Calculations on an isolated sheet of CoBr2 with rev-vdW-DF2 yield a net magnetization of 1.00 Bohr magnetons per atom.
With DFT-PBE, we obtain for Mn3Fe3Sn2 in P-6m2, #187 a net magnetization of 1.39 Bohr magnetons per atom.
Calculations on MnCuCdAl in P4mm with DFT (LDA) yield a net magnetization of 0.63 Bohr magnetons per atom.
Calculations on CoPd in R-3m, #166 ((2,2) superlattice) with DFT-PBE yield a net magnetization of 1.05 Bohr magnetons per atom. As measured, CoPd (Fm-3m) has a saturation moment per atom of 1.16 μB (extrapolated to 0 K and infinite field, magnetic induction).
Calculations on Fe2NiPtB4 in Pm (1 + 1 superlattice) with SCAN yield a net magnetization of 0.38 Bohr magnetons per atom.
With PW91, we obtain for an isolated sheet of CrSe2 a net magnetization of 0.71 Bohr magnetons per atom.
Calculations on MnNi3Al4 in P4/mmm, #123 with WC yield a net magnetization of 0.24 Bohr magnetons per atom.
Calculations on KLaRu2O6 in P4/mmm with PW91 (remark: doubtful) yield a net magnetization of 0.04 Bohr magnetons per atom.
Calculations on CeYCu2Zn2P4 in Pm, #6 ((1,1) superlattice) with DFT-PBE yield a net magnetization of 0.09 Bohr magnetons per atom.
With DFT-PBE, we obtain for GdGeSn in I-4m2 a net magnetization of 2.34 Bohr magnetons per atom.
With DFT-PBEsol, we obtain for Ti2NbVCr2N6 in P-3m1, #164 ((2,2) superlattice) a net magnetization of 0.36 Bohr magnetons per atom.
Calculations on WFe2Al in Fm-3m, #225 with DFT-PBE yield a net magnetization of 0.22 Bohr magnetons per atom.
With MS2, we obtain for bcc Fe in Im-3m, #229 a net magnetization of 2.10 Bohr magnetons per atom. As measured, it has a saturation moment per atom of 2.22 μB (ground state).
Calculations on a sheet of VS2 (two layers, turned 180°, S over V) with PBE+D3(BJ) yield a net magnetization of 0.29 Bohr magnetons per atom.
Calculations on MoVS2TeSe in P3m1 (1 + 1 superlattice) with LAK yield a net magnetization of 0.16 Bohr magnetons per atom.
With DFT-PBEsol, we obtain for FePdNiPt in P4/mmm, #123 ((2,2) superlattice) a net magnetization of 1.12 Bohr magnetons per atom.
With hybrid DFT (HSE06), we obtain for V2SSeTe2 in P3m1 a net magnetization of 0.33 Bohr magnetons per atom.
Calculations on CoNiCu2 in P3m1 with DFT-PBEsol yield a net magnetization of 0.57 Bohr magnetons per atom.
With PW91, we obtain for NiPtFe2 in P4/mmm, #123 ((1,1) superlattice) a net magnetization of 1.67 Bohr magnetons per atom.
With DFT (r2SCAN), we obtain for MoRu2Co in P-6m2 a net magnetization of 0.00 Bohr magnetons per atom.
With DFT-PBEsol, we obtain for Mn6AgZnN2 in P4/mmm, #123 a net magnetization of 1.05 Bohr magnetons per atom.
Calculations on HfFeNi in Imma (1 + 1 superlattice) with LDA (VWN) yield a net magnetization of 0.45 Bohr magnetons per atom.
Calculations on GdYO3 in P3m1, #156 with DFT-PBE yield a net magnetization of 1.40 Bohr magnetons per atom.
With WC, we obtain for Mn2AsP in P2_1/c, #14 ((2,2) superlattice) a net magnetization of 0.69 Bohr magnetons per atom.